First-principles data

[HISS] 4H-silicon carbide, C–Mg defect pair (C_i–Mg_Si), on the quasi-cubic site of Si, net spin 0 μB at charge +2 and 1 μB at charge +1, in a metastable form at charge +2 (remark: it has rearranged away from the named sites; the same atoms are lower as another defect; such values missed their lab check): relaxation energy (charge +2, from the geometry of charge +1) = 0.60 eV, Huang Rhys factor (charge +2, from the geometry of charge +1) = 8.8, effective phonon energy (charge +2, along the +2/+1 configuration coordinate) = 64 meV, relaxation energy (charge +1, from the geometry of charge +2) = 0.60 eV, Huang Rhys factor (charge +1, from the geometry of charge +2) = 8.9, effective phonon energy (charge +1, along the +2/+1 configuration coordinate) = 62 meV
[r2SCAN with HSE06 band edges] ordered Ga0.875Al0.125As (space group F-43m), substitutional Ir on the Ga site, an ordered alloy, on the 4a site with 4 As neighbours at a mean 2.46 Å (remark: unreliable, as a larger cell changes the relaxation energy greatly): relaxation energy (electron capture at charge +1) = 0.18 eV, mean phonon energy (electron capture at charge +1) = 20 meV
[r²SCAN] tetragonal SrTiO3 (space group I4/mcm), Ir on Ti's site, net spin 1 μB at charge 0 and 0 μB at charge -1 (remark: depends on the cell's size; may include a distortion of the host itself; such values missed their lab check): relaxation energy (charge 0, from the geometry of charge -1) = 0.65 eV, Huang Rhys factor (charge 0, from the geometry of charge -1) = 13, effective phonon energy (charge 0, along the 0/-1 configuration coordinate) = 37 meV, relaxation energy (charge -1, from the geometry of charge 0) = 0.66 eV, Huang Rhys factor (charge -1, from the geometry of charge 0) = 13, effective phonon energy (charge -1, along the 0/-1 configuration coordinate) = 38 meV
[r²SCAN] sapphire (alumina), H–Ga defect pair (H_i–Ga_Al), net spin 0 μB at charge -1 and 1 μB at charge -2 (remark: such values missed their lab check): relaxation energy (charge -1, from the geometry of charge -2) = 1.67 eV, Huang Rhys factor (charge -1, from the geometry of charge -2) = 29, effective phonon energy (charge -1, along the -1/-2 configuration coordinate) = 49 meV, effective phonon energy (charge -2, along the -1/-2 configuration coordinate) = 46 meV, emission width at 0 K (hole capture at charge -2) = 0.72 eV
[HSE06] monoclinic gallium oxide, vacancy–Ca defect pair (V_Ga–Ca_Ga), on the Ga site with 4 O neighbours at a mean 1.84 Å and the Ga site with 6 O neighbours at a mean 2.00 Å, net spin 1 μB at charge -1 and 0 μB at charge -2 (remark: one charge is never the lowest (negative U); such values missed their lab check): relaxation energy (charge -1, from the geometry of charge -2) = 1.59 eV, Huang Rhys factor (charge -1, from the geometry of charge -2) = 47, effective phonon energy (charge -1, along the -1/-2 configuration coordinate) = 30 meV, relaxation energy (charge -2, from the geometry of charge -1) = 1.69 eV, Huang Rhys factor (charge -2, from the geometry of charge -1) = 52, effective phonon energy (charge -2, along the -1/-2 configuration coordinate) = 29 meV
[HISS] AlN (aluminum nitride), antisite Al on the N sublattice, net spin 2 μB at charge +2 and 3 μB at charge +1 (remark: such values missed their lab check): relaxation energy (charge +2, from the geometry of charge +1) = 1.16 eV, Huang Rhys factor (charge +2, from the geometry of charge +1) = 30, effective phonon energy (charge +2, along the +2/+1 configuration coordinate) = 34 meV, relaxation energy (charge +1, from the geometry of charge +2) = 1.53 eV, Huang Rhys factor (charge +1, from the geometry of charge +2) = 44, effective phonon energy (charge +1, along the +2/+1 configuration coordinate) = 31 meV
[DD-r2SCAN] quartz (silica) (space group P3221), H–C defect pair (H_i–C_Si), net spin 1 μB at charge 0 and 0 μB at charge -1, in a metastable form at charge -1 (remark: it has rearranged away from the named sites; one charge is never the lowest (negative U); such values missed their lab check): relaxation energy (charge 0, from the geometry of charge -1) = 2.15 eV, Huang Rhys factor (charge 0, from the geometry of charge -1) = 36, effective phonon energy (charge 0, along the 0/-1 configuration coordinate) = 55 meV, relaxation energy (charge -1, from the geometry of charge 0) = 2.18 eV, Huang Rhys factor (charge -1, from the geometry of charge 0) = 33, effective phonon energy (charge -1, along the 0/-1 configuration coordinate) = 61 meV
[HISS] rutile germanium dioxide (space group P42/mnm), substitutional Tc on the Ge site, net spin 1 μB at charge +2 and 2 μB at charge +1 (remark: such values missed their lab check): relaxation energy (charge +2, from the geometry of charge +1) = 0.89 eV, Huang Rhys factor (charge +2, from the geometry of charge +1) = 12, effective phonon energy (charge +2, along the +2/+1 configuration coordinate) = 65 meV, relaxation energy (charge +1, from the geometry of charge +2) = 0.89 eV, Huang Rhys factor (charge +1, from the geometry of charge +2) = 12, effective phonon energy (charge +1, along the +2/+1 configuration coordinate) = 66 meV
[HISS] GaN (gallium nitride), vacancy–Si defect pair (V_Ga–Si_Ga), net spin 1 μB at charge -1 and 0 μB at charge -2 (remark: such values missed their lab check): relaxation energy (charge -1, from the geometry of charge -2) = 0.71 eV, Huang Rhys factor (charge -1, from the geometry of charge -2) = 16, effective phonon energy (charge -1, along the -1/-2 configuration coordinate) = 39 meV, relaxation energy (charge -2, from the geometry of charge -1) = 0.75 eV, Huang Rhys factor (charge -2, from the geometry of charge -1) = 16, effective phonon energy (charge -2, along the -1/-2 configuration coordinate) = 43 meV
[HSE06] cubic diamond (carbon), Al–vacancy pair (V_C–Al_C), net spin 1 μB at charge -2 and 0 μB at charge -3 (remark: an unsure charge correction; such values missed their lab check): relaxation energy (charge -2, from the geometry of charge -3) = 0.06 eV, Huang Rhys factor (charge -2, from the geometry of charge -3) = 0.61, effective phonon energy (charge -2, along the -2/-3 configuration coordinate) = 92 meV, relaxation energy (charge -3, from the geometry of charge -2) = 0.06 eV, Huang Rhys factor (charge -3, from the geometry of charge -2) = 0.61, effective phonon energy (charge -3, along the -2/-3 configuration coordinate) = 93 meV
[HISS] cubic zinc sulfide, substitutional Ni on the Zn site, net spin 2 μB at charge 0 and 1 μB at charge -1 (remark: such values missed their lab check): relaxation energy (charge 0, from the geometry of charge -1) = 0.27 eV, Huang Rhys factor (charge 0, from the geometry of charge -1) = 10, effective phonon energy (charge 0, along the 0/-1 configuration coordinate) = 22 meV, relaxation energy (charge -1, from the geometry of charge 0) = 0.27 eV, Huang Rhys factor (charge -1, from the geometry of charge 0) = 10, effective phonon energy (charge -1, along the 0/-1 configuration coordinate) = 23 meV
[HSE06] Si (silicon), Te–Ga defect pair (Te_Si–Ga_Si), net spin 0 μB at charge +1 and 1 μB at charge 0 (remark: depends on the cell's size; such values missed their lab check): relaxation energy (charge +1, from the geometry of charge 0) = 0.02 eV, Huang Rhys factor (charge +1, from the geometry of charge 0) = 1.1, effective phonon energy (charge +1, along the +1/0 configuration coordinate) = 20 meV, relaxation energy (charge 0, from the geometry of charge +1) = 0.02 eV, Huang Rhys factor (charge 0, from the geometry of charge +1) = 1.0, effective phonon energy (charge 0, along the +1/0 configuration coordinate) = 18 meV
[HISS] 2H-MoS2 (space group P63/mmc), vacancy of S, net spin 0 μB at charge 0 and 1 μB at charge -1 (remark: may be a broken-symmetry spin state; such values missed their lab check): relaxation energy (charge 0, from the geometry of charge -1) = 0.15 eV, Huang Rhys factor (charge 0, from the geometry of charge -1) = 7.1, effective phonon energy (charge 0, along the 0/-1 configuration coordinate) = 22 meV, relaxation energy (charge -1, from the geometry of charge 0) = 0.14 eV, Huang Rhys factor (charge -1, from the geometry of charge 0) = 7.0, effective phonon energy (charge -1, along the 0/-1 configuration coordinate) = 20 meV
[HISS] diamond-cubic Ge (space group Fd-3m), As on Ge's site next to Bi on Ge's site, net spin 0 μB at charge +2 and 1 μB at charge +1 (remark: one charge is never the lowest (negative U); the pair isn't bound at some charges; such values missed their lab check): relaxation energy (charge +2, from the geometry of charge +1) = 0.18 eV, Huang Rhys factor (charge +2, from the geometry of charge +1) = 13, effective phonon energy (charge +2, along the +2/+1 configuration coordinate) = 14 meV, effective phonon energy (charge +1, along the +2/+1 configuration coordinate) = 11 meV, emission width at 0 K (hole capture at charge +1) = 0.13 eV
[DD-r2SCAN] monoclinic zirconia (space group P21/c), substitutional C on the O site, on the O site with 3 Zr neighbours at a mean 2.09 Å, net spin 1 μB at charge +5 and 0 μB at charge +4, in a metastable form at charge +5 (remark: it has rearranged away from the named sites; one charge is never the lowest (negative U); such values missed their lab check): relaxation energy (charge +5, from the geometry of charge +4) = 2.05 eV, relaxation energy (charge +4, from the geometry of charge +5) = 1.85 eV
[r²SCAN] MgO (space group Fm-3m), C on O's site, net spin 1 μB at charge -1 and 0 μB at charge -2 (remark: such values missed their lab check): relaxation energy (charge -1, from the geometry of charge -2) = 1.12 eV, Huang Rhys factor (charge -1, from the geometry of charge -2) = 16, effective phonon energy (charge -1, along the -1/-2 configuration coordinate) = 64 meV, relaxation energy (charge -2, from the geometry of charge -1) = 1.12 eV, Huang Rhys factor (charge -2, from the geometry of charge -1) = 15, effective phonon energy (charge -2, along the -1/-2 configuration coordinate) = 65 meV